1. gallium aluminum arsenide GaAlAs₂ in P3m1, trigonal: rSCAN enthalpy of formation -0.54 eV/atom
2. C6H2Cl2N2O in P212121, on the lattice of C6H2Br2N2O: LDA (remark: doubtful: the result may have an error that comes from the set-up or the analysis) CBM effective mass 5.02 mₑ
3. C₁₄H₈Se₂ in P2₁/c, monoclinic, +2% biaxial strain in the (100) plane, other dimensions held: TASK CBM effective mass 2.57 mₑ
4. iron silicide Fe₁₁Si in Cmmm, orthorhombic, spins ferromagnetic: AM05 mean density of states in a window of roughly ±0.4 eV centred on EF 0.906 states/eV per atom, spin polarisation of the electronic states near the Fermi level 20.49 %, maximum atom-resolved spin moment 2.318 μB
5. intermetallic RhPt₅Al₄ in P4/mmm, tetragonal: PBEsol G_VRH 57.77 GPa, Hill-averaged Young's modulus 159.2 GPa, elastic stiffness constant C11 267.9 GPa, elastic stiffness constant C12 178.2 GPa, elastic stiffness constant C13 202.1 GPa, elastic stiffness constant C33 262.6 GPa
6. Ge₄Se₃Te in Pm, monoclinic, +1.6% uniaxial strain along [010]: rev-vdW-DF2 calculated min. direct gap 0.504 eV
7. hafnium manganese arsenide HfMn₂As₂ in I4/mmm, tetragonal, +1% biaxial strain in the (110) plane: PET-OMat-S (machine-learned potential) cell volume per atom 15.1 A^3/atom
8. zinc indium gallium germanide Zn₂In₂GaGe in P1, triclinic, +0.8% biaxial strain in the (001) plane: PBEsol cell volume per atom 19.7 A^3/atom
9. calcium ruthenium silicide CaRuSi₃ in Cmmm, orthorhombic: HSE06 mean density of states in a window of roughly ±0.2 eV centred on EF 0.359 states/eV per atom
10. In₂S₃ (indium sulfide) in R3̄c, rhombohedral, +1.5% uniaxial strain along [0001], other dimensions held: r2SCAN CBM effective mass 0.10 mₑ
11. intermetallic TaCoIr in P6₃/mmc, hexagonal: HISS cell volume per atom 13.5 A^3/atom
12. In4PAsSb2 in Aem2, at 1 GPa: r2SCAN cell volume per atom 30.3 A^3/atom
13. LaAlTeSe in Pm, monoclinic: HSE06 calculated band-gap energy 0.72 eV
14. intermetallic Sr₉Cd₄Bi₉ in Pbam, orthorhombic, -1% biaxial strain in the (010) plane: PBEsol mean density of states in a window of roughly ±0.4 eV centred on EF 0.266 states/eV per atom, energy relative to the unstrained structure 1.261 meV per atom, avg. in-plane stress (+ = tension) -0.642 GPa
15. strontium lead hafnium oxide SrPbHf₂O₆ in Imm2, orthorhombic: r2SCAN enthalpy of formation -3.30 eV/atom
16. GaSbSe2Te in P3m1: r2SCAN+D3(BJ) mean density of states in a window of roughly ±0.2 eV centred on EF 0.097 states/eV per atom, elastic stiffness constant C11 66.20 GPa, elastic stiffness constant C12 52.22 GPa, elastic stiffness constant C13 16.88 GPa, elastic stiffness constant C33 46.58 GPa, elastic stiffness constant C44 7.28 GPa